First-principles data

formula, symmetry, system, method, remark, result
(010) NiPdSi2 surface, P21/m, film thickness 6.8 Å, DFT-PBE, -, density of states within about 0.2 eV of the Fermi level 0.407 states/eV per atom
anti-rutile dititanium nitride, -, "neutral nitrogen monovacancy (V_N), 24 atoms per supercell", DFT-PBE, -, mean outward shift of the defect site's first shell of neighbours 0.029 Å; largest shift of a host atom 0.064 Å
RhPtPb4, Cmme, "(110) surface, 10.1 Å film", PET-OMAD-S (machine-learned potential), -, surface energy 0.58 J/m2
Ba2ScTaO6, Amm2, "neutral O vacancy (next to 1 Ta), 30-atom cell, from the pure elements", RPBE, doubtful: it includes the strain energy of another functional's geometry, formation energy 5.93 eV